Simulation summary

amorphous Al0.58Hf0.42O1.71 by r²SCAN+rVV10 (remark: a learned potential made the glass) → harmonic specific heat at 500 K 0.494 J/g·K, harmonic specific heat at 600 K 0.515 J/g·K
amorphous Si0.35Al0.28B0.2Mg0.17O1.59 by r²SCAN+rVV10 (remark: a learned potential made the glass) → harmonic specific heat at 100 K 0.275 J/g·K, harmonic specific heat at 150 K 0.442 J/g·K, harmonic specific heat at 200 K 0.583 J/g·K, harmonic specific heat at 250 K 0.701 J/g·K, harmonic specific heat at 300 K 0.798 J/g·K, harmonic specific heat at 400 K 0.943 J/g·K
amorphous SiAlOxNy (Si:Al = 69:31, O:N = 60:40) by r²SCAN+rVV10 (remark: a learned potential made the glass) → harmonic specific heat at 500 K 0.977 J/g·K, harmonic specific heat at 600 K 1.04 J/g·K
amorphous Ge0.14Sb0.05Te0.81 by r²SCAN+rVV10 (remark: a learned potential made the glass) → harmonic specific heat at 500 K 0.207 J/g·K, harmonic specific heat at 600 K 0.207 J/g·K
amorphous Si0.63Mg0.37O1.63 by r²SCAN+rVV10 (remark: a learned potential made the glass) → harmonic specific heat at 100 K 0.274 J/g·K, harmonic specific heat at 150 K 0.442 J/g·K, harmonic specific heat at 200 K 0.581 J/g·K, harmonic specific heat at 250 K 0.694 J/g·K, harmonic specific heat at 300 K 0.785 J/g·K, harmonic specific heat at 400 K 0.919 J/g·K
amorphous La59Si30Al11 oxide by r²SCAN+rVV10 (remark: a learned potential made the glass) → harmonic specific heat at 100 K 0.191 J/g·K, harmonic specific heat at 150 K 0.271 J/g·K, harmonic specific heat at 200 K 0.330 J/g·K, harmonic specific heat at 250 K 0.374 J/g·K, harmonic specific heat at 300 K 0.408 J/g·K, harmonic specific heat at 400 K 0.454 J/g·K
amorphous Ti30Nb27Zr24Si19 oxide by r²SCAN+rVV10 (remark: a learned potential made the glass) → harmonic specific heat at 100 K 0.209 J/g·K, harmonic specific heat at 150 K 0.328 J/g·K, harmonic specific heat at 200 K 0.423 J/g·K, harmonic specific heat at 250 K 0.495 J/g·K, harmonic specific heat at 300 K 0.550 J/g·K, harmonic specific heat at 400 K 0.624 J/g·K
amorphous Sn0.61Ga0.32Zn0.07O1.77 by r²SCAN+rVV10 (remark: a learned potential made the glass) → harmonic specific heat at 100 K 0.167 J/g·K, harmonic specific heat at 150 K 0.252 J/g·K, harmonic specific heat at 200 K 0.319 J/g·K, harmonic specific heat at 250 K 0.369 J/g·K, harmonic specific heat at 300 K 0.406 J/g·K, harmonic specific heat at 400 K 0.454 J/g·K
amorphous Si63Al37 oxide by r²SCAN+rVV10 (remark: a learned potential made the glass) → harmonic specific heat at 500 K 0.985 J/g·K, harmonic specific heat at 600 K 1.05 J/g·K
amorphous Sn0.68Al0.18In0.14O1.84 by r²SCAN+rVV10 (remark: a learned potential made the glass) → harmonic specific heat at 500 K 0.477 J/g·K, harmonic specific heat at 600 K 0.495 J/g·K
amorphous Hf0.57Si0.35Mg0.08O1.92 by r²SCAN+rVV10 (remark: a learned potential made the glass) → harmonic specific heat at 500 K 0.431 J/g·K, harmonic specific heat at 600 K 0.451 J/g·K
amorphous Ge0.1As0.05Te0.85 by r²SCAN+rVV10 (remark: a learned potential made the glass) → harmonic specific heat at 500 K 0.207 J/g·K, harmonic specific heat at 600 K 0.208 J/g·K
amorphous Ge0.08Te0.42Se0.5 by r²SCAN+rVV10 (remark: a learned potential made the glass) → harmonic specific heat at 500 K 0.249 J/g·K, harmonic specific heat at 600 K 0.250 J/g·K
amorphous Zn0.79In0.21O1.1 by r²SCAN+rVV10 (remark: a learned potential made the glass) → harmonic specific heat at 100 K 0.217 J/g·K, harmonic specific heat at 150 K 0.307 J/g·K, harmonic specific heat at 200 K 0.374 J/g·K, harmonic specific heat at 250 K 0.422 J/g·K, harmonic specific heat at 300 K 0.455 J/g·K, harmonic specific heat at 400 K 0.495 J/g·K
amorphous Hf0.31Zr0.29La0.21Ti0.19O1.895 by r²SCAN+rVV10 (remark: a learned potential made the glass) → harmonic specific heat at 500 K 0.431 J/g·K, harmonic specific heat at 600 K 0.445 J/g·K
amorphous W0.7Si0.13B0.17 by r2SCAN (remark: a learned potential made the glass) → harmonic specific heat at 500 K 0.176 J/g·K, harmonic specific heat at 600 K 0.179 J/g·K
amorphous B68Ge16Si16 oxide by r²SCAN+rVV10 (remark: a learned potential made the glass) → harmonic specific heat at 500 K 0.980 J/g·K, harmonic specific heat at 600 K 1.06 J/g·K
amorphous Ge0.2Sb0.27Se0.53 by r²SCAN+rVV10 (remark: a learned potential made the glass) → harmonic specific heat at 100 K 0.205 J/g·K, harmonic specific heat at 150 K 0.239 J/g·K, harmonic specific heat at 200 K 0.255 J/g·K, harmonic specific heat at 250 K 0.263 J/g·K, harmonic specific heat at 300 K 0.268 J/g·K, harmonic specific heat at 400 K 0.273 J/g·K
amorphous Hf0.52Ti0.26Zr0.22O2 by r²SCAN+rVV10 (remark: a learned potential made the glass) → harmonic specific heat at 500 K 0.423 J/g·K, harmonic specific heat at 600 K 0.437 J/g·K
amorphous Sb0.39Te0.21Se0.4 by r²SCAN+rVV10 (remark: a learned potential made the glass) → harmonic specific heat at 100 K 0.189 J/g·K, harmonic specific heat at 150 K 0.212 J/g·K, harmonic specific heat at 200 K 0.221 J/g·K, harmonic specific heat at 250 K 0.226 J/g·K, harmonic specific heat at 300 K 0.229 J/g·K, harmonic specific heat at 400 K 0.232 J/g·K
amorphous Al0.52Zr0.2Si0.19Mg0.09O1.65 by r²SCAN+rVV10 (remark: a learned potential made the glass) → harmonic specific heat at 500 K 0.837 J/g·K, harmonic specific heat at 600 K 0.879 J/g·K
amorphous Co0.73Hf0.06Si0.05B0.16 by r2SCAN (remark: a learned potential made the glass) → harmonic specific heat at 100 K 0.205 J/g·K, harmonic specific heat at 150 K 0.285 J/g·K, harmonic specific heat at 200 K 0.332 J/g·K, harmonic specific heat at 250 K 0.362 J/g·K, harmonic specific heat at 300 K 0.381 J/g·K, harmonic specific heat at 400 K 0.404 J/g·K
amorphous Si-H (24 at.% H, balance Si, density 2.329 g/cm³) by r²SCAN+rVV10 (remark: a learned potential made the glass) → harmonic specific heat at 500 K 0.955 J/g·K, harmonic specific heat at 600 K 0.994 J/g·K
amorphous In0.47Zn0.3Ga0.23O1.35 by r²SCAN+rVV10 (remark: a learned potential made the glass) → harmonic specific heat at 500 K 0.479 J/g·K, harmonic specific heat at 600 K 0.492 J/g·K
amorphous Al0.51Si0.39K0.1O1.595 by r²SCAN+rVV10 (remark: a learned potential made the glass) → harmonic specific heat at 500 K 0.972 J/g·K, harmonic specific heat at 600 K 1.03 J/g·K
amorphous Fe0.74Ti0.1P0.16 by r2SCAN (remark: a learned potential made the glass) → harmonic specific heat at 100 K 0.251 J/g·K, harmonic specific heat at 150 K 0.346 J/g·K, harmonic specific heat at 200 K 0.397 J/g·K, harmonic specific heat at 250 K 0.426 J/g·K, harmonic specific heat at 300 K 0.443 J/g·K, harmonic specific heat at 400 K 0.462 J/g·K
amorphous Si-H (27 at.% H, balance Si, density 2.288 g/cm³) by r²SCAN+rVV10 (remark: a learned potential made the glass) → harmonic specific heat at 100 K 0.314 J/g·K, harmonic specific heat at 150 K 0.486 J/g·K, harmonic specific heat at 200 K 0.628 J/g·K, harmonic specific heat at 250 K 0.736 J/g·K, harmonic specific heat at 300 K 0.814 J/g·K, harmonic specific heat at 400 K 0.917 J/g·K
amorphous Sn0.37In0.27Si0.22Ga0.14O1.795 by r²SCAN+rVV10 (remark: a learned potential made the glass) → harmonic specific heat at 500 K 0.507 J/g·K, harmonic specific heat at 600 K 0.527 J/g·K
amorphous Si89B11 at 2.244 g/cm³ by r²SCAN+rVV10 (remark: a learned potential made the glass) → harmonic specific heat at 100 K 0.303 J/g·K, harmonic specific heat at 150 K 0.478 J/g·K, harmonic specific heat at 200 K 0.607 J/g·K, harmonic specific heat at 250 K 0.695 J/g·K, harmonic specific heat at 300 K 0.756 J/g·K, harmonic specific heat at 400 K 0.830 J/g·K
amorphous SiAlCaOxNy (Si:Al:Ca = 60:23:17, O:N = 41:59) by r²SCAN+rVV10 (remark: a learned potential made the glass) → harmonic specific heat at 500 K 0.941 J/g·K, harmonic specific heat at 600 K 1.00 J/g·K
amorphous Hf0.73Y0.27O1.865 by r²SCAN+rVV10 (remark: a learned potential made the glass) → harmonic specific heat at 500 K 0.350 J/g·K, harmonic specific heat at 600 K 0.360 J/g·K
amorphous Sn60In26Ga14 oxide by r²SCAN+rVV10 (remark: a learned potential made the glass) → harmonic specific heat at 500 K 0.448 J/g·K, harmonic specific heat at 600 K 0.462 J/g·K